With ωB97M-V//r²SCAN+rVV10, we obtain for the reaction O-H* + Si3H8 → O-SiH2(SiH3)* + SiH4 on methylated amorphous SiO2 with 2.8 × 10¹⁴ Si-CH3/cm² and 1.4 × 10¹⁴ OH/cm² (SiOCH model) (1.45 nm² cell) (remark: r2SCAN+rVV10 missed its lab check on barriers; one patch of a glass that a learned potential made; the slab may have a lower form) an activation barrier (from the adsorbed state) of 1.90 eV and a transition-state energy (relative to the separated reactants) of 1.33 eV. Calculations on the reaction pyrrole → NC4H4* + H* (by N-H scission) on bare Mo(110) (1.12 nm² cell) with optB88-vdW//r²SCAN+rVV10 (remark: r2SCAN+rVV10 missed its lab check on barriers) yield an activation barrier (from the adsorbed state) of 0.97 eV and a transition-state energy (relative to the separated reactants) of -1.15 eV. Calculations on the reaction CH3* → CH2* + H* (decomposition of an adsorbed fragment; the group's H moves to a surface C atom that is bonded to its site) at the two atoms of one dimer (C-CH3 and bare C) on otherwise H-covered diamond(001)-2×1 (1.01 nm² cell) with ωB97M-V//r²SCAN+rVV10 (remark: r2SCAN+rVV10 missed its lab check on barriers) yield an activation barrier of 1.69 eV and a reverse barrier of 1.97 eV. Calculations on the reaction MoOF4 → MoOF3* + F* on bare Cu(111) slab (0.88 nm² cell) with rev-vdW-DF2//r²SCAN+rVV10 (remark: r2SCAN+rVV10 missed its lab check on barriers; the saddle may be that of another motion) yield an activation barrier (from the adsorbed state) of 0.74 eV and a transition-state energy (relative to the separated reactants) of 0.22 eV. With r²SCAN+rVV10, we obtain for the reaction N-H* + Hf(OtBu)4 → N-Hf(OtBu)3* + tBuOH (Hf(OtBu)4 = tetrakis(tert-butoxo)hafnium) on β-Si3N4(0001) surface terminated with 6.0 OH nm⁻² and 6.0 NH nm⁻² (1.50 nm² cell) (remark: this method missed its lab check on barriers; a higher saddle may lie on the way; the slab has a lower form) an activation barrier (from the adsorbed state) of 1.65 eV and a transition-state energy (relative to the separated reactants) of 0.57 eV. Calculations on the reaction EtI → C2H4* + I* + H* (in which further bonds part too; EtI = iodoethane) on bare Ru(0001) slab (1.01 nm² cell) with rev-vdW-DF2//r²SCAN+rVV10 (remark: r2SCAN+rVV10 missed its lab check on barriers; a lower path may exist; a structure isn't fully relaxed; its electronic state is in doubt) yield an activation barrier (from the adsorbed state) of 0.12 eV and a transition-state energy (relative to the separated reactants) of -1.29 eV. Calculations on the reaction O-H* + O-SiMe2(NMe2)* → (O)2SiMe2* + HNMe2 (later ligand exchange; following O-H* + SiMe2(NMe2)2 → O-SiMe2(NMe2)* + HNMe2; the grafted Si is bonded to one O of the surface) on amorphous InGaZnO4 with 6.9 OH per nm² (1.16 nm² cell) with RPBE//r²SCAN+rVV10 (remark: r2SCAN+rVV10 missed its lab check on barriers; a higher saddle may lie on the way; may be largely strain; one patch of a glass that a learned potential made; the saddle covers only part of the step) yield an activation barrier of 1.48 eV. Calculations on the reaction C (adatom) + Si (top layer) → C (top layer) + Si (adatom) (an adatom's exchange into the top layer) on clean (2×1)-reconstructed Si0.75Ge0.25(001) under −1.0% epitaxial strain, matched to Si (2.36 nm² cell) with rev-vdW-DF2//r²SCAN+rVV10 (remark: not checked against measurements; one random arrangement of the alloy) yield an activation barrier of 0.91 eV and a reverse barrier of 1.18 eV. With r²SCAN+rVV10, we obtain for the reaction Si2H5* + H* → SiH2* + SiH4(g) (elimination from an adsorbed fragment; the group's SiH3 leaves with the other site's H, and its Si atom bonds to that site) at two bonded surface atoms (Si-Si2H5 and Si-H) on otherwise H-covered Si(110) (1.25 nm² cell) (remark: not checked against measurements; a lower path may exist) an activation barrier of 2.88 eV and a reverse barrier (from the adsorbed products) of 1.36 eV. Calculations on the etch step *ReF3 + *F → ReF4(g) (the Re is an adatom, and takes F from the terrace) on Re(0001) bearing 3.8 terrace F per nm² (1.05 nm² cell) with RPBE//r²SCAN+rVV10 (remark: not checked against measurements; a structure isn't fully relaxed; the path was followed in a higher electronic state) yield an activation barrier (from an intermediate) of 0.61 eV and a reverse barrier (from the adsorbed products) of 0.45 eV. With RPBE//r²SCAN+rVV10, we obtain for the reaction SiMe3(NEt2) → SiMe3* + NEt2* (SiMe3(NEt2) = (diethylamino)trimethylsilane) on bare W(110) slab (1.13 nm² cell) (remark: r2SCAN+rVV10 missed its lab check on barriers) an activation barrier (from the adsorbed state) of 1.17 eV and a transition-state energy (relative to the separated reactants) of 2.19 eV. With rev-vdW-DF2//r²SCAN+rVV10, we obtain for the etch step (*Ge)(*GeH)(*Si)Si(OH) + H2O(g) → (*GeH)(*Si)Si(OH)2 + *GeH (H2O breaking the Si-Ge back bond) on (100) surface of Si0.5Ge0.5 whose dimers each carry OH on silicon and H on germanium, on alternate sides of the row (at the Si that starts bonded to O at 1.66, Si at 2.36, Ge at 2.39 and Ge at 2.47 Å, whose 2.39 Å bond breaks, 1.22 nm² cell) (remark: r2SCAN+rVV10 missed its lab check on barriers; one random arrangement of the alloy) an activation barrier (from the adsorbed state) of 1.48 eV, a transition-state energy (relative to the separated reactants) of 0.82 eV and a reverse barrier of 1.03 eV. With r²SCAN+rVV10, we obtain for the reaction SiH4(g) + H* → SiH3* + H2(g) (exchange with a surface group; the molecule's Si atom gives one of its own H atoms to the leaving group, and takes the surface's) at a surface Ga atom on H-covered GaN(0001) (H on three top atoms in four, 1.05 nm² cell) (remark: not checked against measurements; the saddle covers only part of the step) an activation barrier (from the adsorbed state) of 1.03 eV, a transition-state energy (relative to the separated reactants) of 0.42 eV and a reverse barrier (from the adsorbed products) of 0.82 eV. With rev-vdW-DF2//r²SCAN+rVV10, we obtain for the reaction hexyne → C6H9* + H* (by C-H scission; hexyne = 3-hexyne) on OH-terminated a-WO3 (4.1 OH/nm²) as a model for tungsten native oxide (1.46 nm² cell) (remark: r2SCAN+rVV10 missed its lab check on barriers; a lower path may exist; a spin crossing wasn't calculated; its electronic state is in doubt; one patch of a glass that a learned potential made) an activation barrier (from the adsorbed state) of 1.89 eV and a transition-state energy (relative to the separated reactants) of 1.06 eV. With rev-vdW-DF2//r²SCAN+rVV10, we obtain for the reaction Cl* + H* → HCl(g) (recombinative desorption) at neighbouring atoms of two dimers in one row (Si-Cl and Sn-H) on 2×1-reconstructed Si(001), otherwise H-terminated (2.36 nm² cell) (remark: r2SCAN+rVV10 missed its lab check on barriers; the saddle may be that of another motion) an activation barrier of 1.93 eV, a reverse barrier (from the adsorbed products) of 0.03 eV and an overall barrier (largest rise from any state to a later one, desorption included) of 2.21 eV. With rev-vdW-DF2//r²SCAN+rVV10, we obtain for the reaction O-H* + SnCl4 → O-SnCl3* + HCl (first ligand exchange) on (010)-oriented β-Ga2O3 with a hydroxylated surface, 5.8 terminal and 5.8 bridge-bonded OH per nm² (1.37 nm² cell) (remark: r2SCAN+rVV10 missed its lab check on barriers; the saddle covers only part of the step) an activation barrier (from the adsorbed state) of 1.24 eV, a transition-state energy (relative to the separated reactants) of -0.25 eV, a reverse barrier (from the adsorbed products) of 0.11 eV and an overall barrier (largest rise from any state to a later one, desorption included) of 1.24 eV. Calculations on the reaction [C4H9O3P]H* + Mo(NtBu)2(NMe2)2 → [C4H9O3P]Mo(NtBu)2(NMe2)* + HNMe2 (Mo(NtBu)2(NMe2)2 = bis(tert-butylimido)bis(dimethylamido)molybdenum) at a full inhibitor layer of butylphosphonic acid (bound by BuPO3H2 + OH* → PC4H10O3* + H2O; 5.4 per nm²) on amorphous Al2O3 with 7.2 OH/nm² (1.11 nm² cell) with HSE06-D3(BJ)//r²SCAN+rVV10 (remark: not checked against measurements; crowded by its periodic images; one patch of a glass that a learned potential made; the reference layer relaxed to a lower form; the slab has a lower form) yield an activation barrier (from the adsorbed state) of 1.35 eV. With optB88-vdW//r²SCAN+rVV10, we obtain for the reaction OH* + BuPO3H2 → O2P(OH)Bu* + H2O (BuPO3H2 = butylphosphonic acid) on O-covered TiN(111) (1 ML O in the sites the next N layer would occupy), 1/3 of the O carrying H (0.93 nm² cell) (remark: r2SCAN+rVV10 missed its lab check on barriers; from a constrained structure, not a true saddle) an activation barrier (from the adsorbed state) of 2.38 eV and a transition-state energy (relative to the separated reactants) of 0.77 eV. With RPBE//r²SCAN+rVV10, we obtain for the etch step CH3F(g) → CH3 (on 3 Co) + F (on 3 Co) (CH3F breaking its C-F bond) on Co (0001) surface, no adsorbates (0.84 nm² cell) (remark: not checked against measurements) an activation barrier (from the adsorbed state) of 1.12 eV, a transition-state energy (relative to the separated reactants) of 1.33 eV, a reverse barrier of 1.89 eV and an overall barrier (largest rise from any state to a later one) of 1.33 eV. With HSE06-D3(BJ)//r²SCAN+rVV10, we obtain for the ligand transfer F* + AlCl(CH3)2 → CH3* + AlFCl(CH3), which hands CH3 to a top Hf atom (originally bonded to 5 F and 3 O) on HfO2(-111) (monoclinic, fluorinated surface, 18.3 F/nm²) (1.31 nm² cell) (remark: r2SCAN+rVV10 missed its lab check on barriers; a higher saddle may lie on the way; other bonds change too; the barrier may be largely the molecule's release from another site; the starting site has a lower form; the surface is metastable, as it has a lower form) an activation barrier (from the adsorbed state) of 1.10 eV, a transition-state energy (relative to the separated reactants) of -0.48 eV, a reverse barrier (from the adsorbed products) of 0.72 eV and an overall barrier (largest rise from any state to a later one, desorption included) of 1.89 eV. Calculations on the reaction SnCl2(g) + H* → SnHCl2* (insertion in a surface bond) at a surface Ge atom on H-terminated Ge(110) (1.36 nm² cell) with HSE06-D3(BJ)//r²SCAN+rVV10 (remark: not checked against measurements) yield an activation barrier (from the adsorbed state) of 1.49 eV, a transition-state energy (relative to the separated reactants) of 0.70 eV and a reverse barrier of 1.56 eV. With rev-vdW-DF2//r²SCAN+rVV10, we obtain for the reaction N-H* + MoO2Cl2 → N-MoO2Cl* + HCl (first ligand exchange) on AlN(10-10) with NH2 on every surface Al and H on every surface N, one per atom (0.93 nm² cell) (remark: r2SCAN+rVV10 missed its lab check on barriers; a lower path may exist) an activation barrier (from the adsorbed state) of 0.57 eV, a transition-state energy (relative to the separated reactants) of -0.79 eV, a reverse barrier (from the adsorbed products) of 0.53 eV and an overall barrier (largest rise from any state to a later one, desorption included) of 1.29 eV. Calculations on the ligand transfer F* + SiCl4 → Cl* + SiFCl3, which hands Cl to a top Al atom (originally bonded to 6 F) on α-AlF3(01-12) at the hexacoordinated surface site (1.92 nm² cell) with r²SCAN+rVV10 (remark: this method missed its lab check on barriers; a higher saddle may lie on the way; the barrier may be largely the molecule's release from another site; the saddle may be that of another motion) yield an activation barrier (from the adsorbed state) of 0.87 eV, a transition-state energy (relative to the separated reactants) of 0.18 eV, a reverse barrier (from the adsorbed products) of 1.45 eV and an overall barrier (largest rise from any state to a later one, desorption included) of 1.09 eV. Calculations on the reaction Si-O + H2O → Si-OH + H-O of one molecule with one Si-O bond in amorphous Si36F8O68 representing fluorosilicate glass (SiOF) with 7 at.% F (at the bond with the lowest transition state found) with PBE0-D3(BJ) on r²SCAN+rVV10 geometries (remark: barely checked against measurements; the glass is a bond-switching model; probably about 0.2 eV too low, to judge by coupled cluster on molecules) yield an activation barrier (from the molecule's lowest state beside the bond) of 0.87 eV. Calculations on the reaction O-H* + Hf(MeCp)2Me(OMe) → O-Hf(MeCp)2Me* + MeOH (Hf(MeCp)2Me(OMe) = methoxo(methyl)bis(methylcyclopentadienyl)hafnium) on amorphous TiO2 with 4.1 OH per nm² (1.46 nm² cell) with rev-vdW-DF2//r²SCAN+rVV10 (remark: r2SCAN+rVV10 missed its lab check on barriers; one patch of a glass that a learned potential made) yield an activation barrier (from the adsorbed state) of 0.44 eV and a transition-state energy (relative to the separated reactants) of -0.88 eV.